transition-state theory on HSE06-D3(BJ)//r²SCAN+rVV10 run on amorphous HfO2 with 6.7×10¹⁴ OH/cm², tetrakis(dimethylamido)hafnium adsorbed on a full inhibitor layer of HCOOH (bound by HCOOH + OH* → CHO2* + H2O; 6.7 per nm²), less one molecule per cell,, slab cell with a surface area of 1.19 nm² (remark: not checked against measurements; one patch of a glass that a learned potential made; with estimated vibrations) finished: activation energy for molecular desorption from the Arrhenius equation at 250 °C = 1.17 eV, log10 of the molecular desorption rate constant in s⁻¹ at 150 °C = 9.8, log10 of the molecular desorption rate constant in s⁻¹ at 250 °C = 12.5
transition-state theory on rev-vdW-DF2//r²SCAN+rVV10 run on clean ruthenium (10-10) surface, HfCl4 adsorbed on a full inhibitor layer of aniline (bound by aniline → C6H6N* + ½ H2; 3.3 per nm²), less one molecule per cell,, slab cell with a surface area of 0.92 nm² (remark: not checked against measurements; its electronic state is in doubt; r2SCAN+rVV10's magnetism here may be an artefact; with estimated vibrations) finished: activation energy for molecular desorption from the Arrhenius equation at 250 °C = 1.37 eV, log10 of the molecular desorption rate constant in s⁻¹ at 150 °C = 1.5, log10 of the molecular desorption rate constant in s⁻¹ at 250 °C = 4.7, log10 of the molecular desorption rate constant in s⁻¹ at 350 °C = 6.8
transition-state theory on HSE06-D3(BJ)//r²SCAN+rVV10 run on amorphous SiO2 with 4.1×10¹⁴ OH/cm², dicarbonyl(methylcyclopentadienyl)(nitrosyl)molybdenum adsorbed on a full inhibitor layer of acetic acid (bound by AcOH + OH* → C2H3O2* + H2O; 3.4 per nm²), less one molecule per cell,, slab cell with a surface area of 1.45 nm² (remark: not checked against measurements; one patch of a glass that a learned potential made; the slab has a lower form; with estimated vibrations) finished: activation energy for molecular desorption from the Arrhenius equation at 250 °C = 0.66 eV, log10 of the molecular desorption rate constant in s⁻¹ at 150 °C = 10.0, log10 of the molecular desorption rate constant in s⁻¹ at 250 °C = 11.5, log10 of the molecular desorption rate constant in s⁻¹ at 350 °C = 12.5
transition-state theory on optB88-vdW//r²SCAN+rVV10 run on bare TiN(100), (cyclopentadienyl)indium adsorbed on a full inhibitor layer of aniline (bound by aniline → C6H6N* + ½ H2; 4.5 per nm²), less one molecule per cell,, 1.78 nm² cell (remark: not checked against measurements; its electronic state is in doubt; with estimated vibrations) finished: activation energy for molecular desorption from the Arrhenius equation at 250 °C = 0.52 eV, log10 of the molecular desorption rate constant in s⁻¹ at 150 °C = 9.8, log10 of the molecular desorption rate constant in s⁻¹ at 250 °C = 11.1, log10 of the molecular desorption rate constant in s⁻¹ at 350 °C = 11.8
transition-state theory on rev-vdW-DF2//r²SCAN+rVV10 run on clean tungsten (110) surface, methoxo(methyl)bis(methylcyclopentadienyl)hafnium adsorbed on a full inhibitor layer of aniline (bound by aniline → C6H6N* + ½ H2; 2.7 per nm²), less one molecule per cell,, slab cell with a surface area of 1.48 nm² (remark: not checked against measurements; with estimated vibrations) finished: activation energy for molecular desorption from the Arrhenius equation at 250 °C = 0.90 eV, log10 of the molecular desorption rate constant in s⁻¹ at 150 °C = 8.0, log10 of the molecular desorption rate constant in s⁻¹ at 250 °C = 10.1, log10 of the molecular desorption rate constant in s⁻¹ at 350 °C = 11.4